Simulation summary

At the BEEF-vdW level, Fe2S3N [Cc, no. 9] shows a net magnetization of 0.14 μB per atom.